First-principles data

crystal	space group	case	method	remark	result
Ta2NbNi3Al6	Cm	neutral Al vacancy (site 4 of 6), 36-atom cell, from the pure elements	vdW-DF-cx	doubtful: it includes the strain energy of another functional's geometry	ΔEf 2.70 eV
ordered NbNiGe0.5Si0.5	P4mm, No. 99	Nb-site Ti (Ti_{Nb}) (next to 4 Ge, 4 Nb, 4 Ni and 1 Si), substituted fraction x = 1/8	r2SCAN	-	cell length a 3.588 Å; c lattice constant 6.446 Å; average distance from the dopant site to its 13 nearest neighbors 2.899 Å; relative variation of the volume per atom -0.288 %
ordered MgZr0.25Ti0.75O3	P-1, No. 2	-	PBEsol	-	calculated band-gap energy 2.36 eV
KLi2AsBr6	R-3	(11-20) surface, 6.7 Å film	PBEsol+D3	-	VBM depth below vacuum 6.75 eV
PbClBr	Pnma, No. 62	-	PET-OMAD-S (machine-learned potential)	-	volume per atom 26.6 Å3/atom
Ir8Rh	I4/mmm, No. 139	-	HSE06	-	calculated band-gap energy 0.00 eV
AuIn8Bi2	C2/m	(001) surface, 14.5 Å film	HSE06	-	calculated band-gap energy 0.00 eV
La2ZnGa2	C2/m, No. 12	neutral interstitial H (H_{i}), 30-atom supercell, referenced to the pure elements	r2SCAN+SOC	doubtful: it includes the strain energy of another functional's geometry	ΔEf -0.98 eV
RbNaTeBr6	P312	-	rMS-RPBEl	doubtful: it includes the strain energy of another functional's geometry	heat of formation -0.97 eV atom⁻¹
RhPdIn2	P4/mmm, No. 123	-	rMS-RPBEl	-	density of states within about 0.4 eV of the Fermi energy 0.430 states/eV per atom
Eu2SiS4	P21/m, No. 11	Eu-site Lu (Lu_{Eu}) (site 2 of 2), with 25% lutetium	SOGGA	doubtful	total magnetization of the cell 20.69 μB; maximum local spin moment 6.600 μB
Zr2V3Al	R-3m, No. 166	Al-site Si (Si_{Al}), substituted fraction x = 1/4	PBEsol	-	substitution energy E_sub -1.29 eV